Computed values

r²SCAN+rVV10 gives C₆H₁₀Cl₂CuN₁₄ (No. 14) a conduction-band mass along the layers of 4.5 mₑ, an electron effective mass for density of states calculations of 9.6 mₑ, a 300 K effective density of conduction-band states NC of 7.5e+20 cm⁻³, an E(next same-spin CB) − E(lowest CB) of 0.00 eV, an energy separation to the opposite-spin conduction band minimum of 2.02 eV and a hole eff. mass of 1.6 mₑ.
r²SCAN gives CsMgPO4 (P21/c) a single-crystal elastic constant C11 of 84.7 GPa, a single-crystal elastic constant C12 of 32.7 GPa, a single-crystal elastic constant C13 of 29.3 GPa, a single-crystal elastic constant C22 of 43.4 GPa, a single-crystal elastic constant C23 of 32.0 GPa and a single-crystal elastic constant C33 of 66.3 GPa.
r²SCAN predicts that Bi₃LaBa₄O₁₂ (No. 229) has a ratio of absorption cross-section to particle volume for a small sphere suspended in water at wavelengths of 400 to 700 nm of 10 μm²/μm³ and a ratio of absorption cross-section to particle volume for a small sphere suspended in water at wavelengths of 700 to 1350 nm of 3.7 μm²/μm³.
r²SCAN predicts that L12 AlHf₃ has an incompressibility of 113 GPa.
r²SCAN gives In₃Ag₂Mg₄ (No. 2) (remark: metallic, and in good metals electrons carry most of the heat) a B/G ratio of 3.50, a longitudinal speed of sound of 3.62 km/s, a transverse wave speed cT of 1.65 km/s, an average elastic wave velocity vm of 1.86 km/s, a Debye temperature of 201 K and a minimum lattice thermal conductivity κ_min of 0.51 W/mK.
r²SCAN gives Zr3Co2RuGa3 (P-62m) a magnetic moment per atom of 0.0 μB/atom.
r²SCAN+U predicts that RbTl2WF6 (C2/m) has a W local moment of 1.50 μB.
r²SCAN gives Sc3SiC (P4/mbm) a real part of the relative permittivity at 633 nm of 8.7 and an imaginary part of the dielectric function at 633 nm of 16.
r²SCAN gives Ca3Rh2Ge7 (Cmmm) a zz component of the Rh electric-field-gradient tensor in its principal axis system of -3.99 ×10²¹ V/m² and a ηQ(Rh) of 0.14.
r²SCAN gives Pt₅RhNi₄ (No. 123) an unsigned on-site spin magnetic moment (Ni, w/ SOC) of 0.93 μB, an unsigned on-site spin magnetic moment (Rh, w/ SOC) of 0.80 μB, an unsigned on-site spin magnetic moment (Pt, w/ SOC) of 0.38 μB and a total spin magnetic moment with spin-orbit coupling of 6.05 μB per formula unit.
r²SCAN + SOC gives MnAgO₂ (No. 12) a magnetocrystalline anisotropy constant of 1.92 MJ/m³ and an E_MCA of 0.60 meV per magnetic atom.
r²SCAN gives Au₉Hf (No. 12) a Hf 5d partial density of states at the Fermi level per eV per Hf atom of 0.92 and an Au 5d partial density of states at the Fermi level per eV per Au atom of 0.090.